Computed values

At the PBEsol level, InCdSb (space group R3m) shows a mean atomic volume of 27.1 Å^3/atom.
At the PBEsol level, Sc2Ru4GaIn (space group P4/mmm) shows a mean atomic volume of 15.3 Å^3/atom.
At the MACE-MPA-0 (machine-learned potential) level, ZrHfSr$_2$P$_4$ (space group #74) shows a mean atomic volume of 23.0 Å^3/atom.
According to r²SCAN+rVV10, Ni2Pd2Au3In2 (space group P-1) (P-1 order with 43% unlike pairs) has a mean density of states in a window of roughly ±0.4 eV centred on E$_F$ of 0.456 states/eV per atom.
At the rMS-RPBEl level, NbU$_2$ (space group #191) shows a ΔE$_f$ of 0.03 eV per atom.
At the SOGGA level, Hf$_3$Si$_4$C$_7$ (space group #160) (remark: doubtful) shows an effective mass of electrons of 0.58 m0.
According to LDA, Sn$_2$ZnTi$_5$ (space group #139) has a mean density of states in a window of roughly ±0.2 eV centred on E$_F$ of 1.076 states/eV per atom.
According to HSE06, copper molybdate-III (remark: not the ground state) has a largest atomic spin magnetic moment of 0.769 Bohr magnetons.